Computed values

crystal, symmetry, system, method, remark, result
LaBaSb, No. 139, -, r2SCAN+SOC, -, density of states within about 0.4 eV of the Fermi energy 1.054 states/eV per atom
Sc3Zr3MnAs2, P31m, "neutral Mn-on-As antisite, 27-atom cell", DFT (PBEsol), -, density of states within about 0.4 eV of the Fermi energy 1.113 states/eV per atom; electron spin polarization in an energy window around E_F -1.32 %; net spin magnetic moment per cell 1.598 Bohr magnetons; highest spin moment of any atom 2.720 Bohr magnetons
Tl5Te3, I4/mcm, "Se substituting for Te (10-fold site), 1 in 12", DFT-LDA, -, density of states within about 0.4 eV of the Fermi energy 0.430 states/eV per atom
W₃Ta₃B₄, No. 8, "N-for-B substitution (site 1 of 3), 1 in 12", vdW-DF3-opt2, -, density of states within about 0.4 eV of the Fermi energy 0.348 states/eV per atom
AuTi₄SbN₂, No. 187, "Pb-for-Sb substitution, 1 in 4", DFT-LDA, -, density of states within about 0.4 eV of the Fermi energy 0.731 states/eV per atom
MoTa₂N₃, No. 187, "neutral Mo antisite on the Ta site, 24-atom cell", DFT (r2SCAN), -, density of states within about 0.4 eV of the Fermi energy 0.362 states/eV per atom
magnesium germanide (Mg₂Ge), No. 157, -, hybrid DFT (HSE06), -, density of states within about 0.4 eV of the Fermi energy 0.169 states/eV per atom
Mo₃TiSe₂Te₆, No. 156, "Cl-for-Te substitution (site 1 of 6), 1 in 18", rVV10, -, density of states within about 0.4 eV of the Fermi energy 0.515 states/eV per atom
Al₃AgNi₂, No. 156, "Cu-for-Ni substitution (6-fold site), 1 in 8", hybrid DFT (HSE06), -, density of states within about 0.4 eV of the Fermi energy 0.339 states/eV per atom
Cu₂AuPd₅, No. 139, "Pt-for-Cu substitution, 1 in 8", DFT (r2SCAN), -, density of states within about 0.4 eV of the Fermi energy 0.919 states/eV per atom
Mo₂TiWSe₇S, No. 1, middle pair, r2SCAN+D3(BJ), -, density of states within about 0.4 eV of the Fermi energy 0.310 states/eV per atom
SnIn₃, No. 221, -, optB86b-vdW, doubtful, density of states within about 0.4 eV of the Fermi energy 0.544 states/eV per atom